Pb₆SSe₄Te (space group P3m1) by r2SCAN50 -> theoretical minimum direct band gap 2.573 eV
Na2UBr6 (space group Fm-3m) by r²SCAN (remark: doubtful: the cells may be in different spin or electronic states, so their differences needn't come from the stated change) -> mean density of states in a window of roughly ±0.2 eV centred on E_F 0.941 states/eV per atom, maximum local spin moment 1.984 Bohr magnetons
CoAg (space group R3̄m) by r2SCAN-L -> total magnetic moment per atom 0.87 μB per atom
Fe₃PtNi₄ (space group C2/m), -4.5% (010) biaxial strain by r²SCAN -> mean density of states in a window of roughly ±0.2 eV centred on E_F 0.557 states/eV per atom, spin polarization near the Fermi level -49.93 %, maximum local spin moment 3.002 Bohr magnetons
CaMg2Au2 (space group I4/mmm) by GGA-PBEsol -> mean density of states in a window of roughly ±0.2 eV centred on E_F 0.445 states/eV per atom
MoCuCo (space group P21/m) by GGA-PBEsol -> lowest zone-centre optic mode frequency (negative when imaginary) 139.4 cm⁻¹
Pd₂AgCu₃ (space group Fddd) by HSE -> theoretical band gap E_g 0.00 eV
C₂₆H₁₇F₂NO₄ (space group P1̄) by HSE06+D3(BJ) (remark: doubtful) -> electron band mass 6.02 m0
ZrOsCoGa (space group F-43m), on the lattice of ZrFeCoGa by HSE -> maximum local spin moment 0.001 Bohr magnetons
Ba₄Au₂BiP (space group Pmmm) by HSE -> theoretical band gap E_g 0.40 eV
Sc₂NiInO₆ (space group R3) by v2-sregTM -> total magnetic moment per atom 0.10 μB per atom
BaTl₂MoWO₈ (space group R3m) by HSE -> theoretical band gap E_g 5.10 eV
Tm₄Fe₄Ge₇ (space group Fmm2) by GGA-PBE -> V/N 16.8 Å³ per atom
MnB4 (space group Immm), -1.2% biaxial strain in the (100) plane by PET-OMat-S (machine-learned potential) -> energy relative to the unstrained structure 4.878 meV per atom, average of the two in-plane principal stresses (tension taken as positive) -9.021 GPa
Nb6Cr (space group C2/m), +2% biaxial strain in the (010) plane by r²SCAN -> theoretical band gap E_g 0.00 eV
ZnTe (space group P6₃/mmc), at 6 GPa by GGA-PBEsol -> cell length a 4.388 Å, c-axis lattice parameter 6.013 Å, mass density 6.392 g/cm3, nearest-neighbor distance averaged over all atoms 2.533 Å, shortest Te–neighbor distance in the first coordination shell 2.533 Å, largest Te–ligand distance in the first coordination shell 2.533 Å [measured: ZnTe (F-43m) at ambient pressure: density 5.636 g/cm³ (300 K)]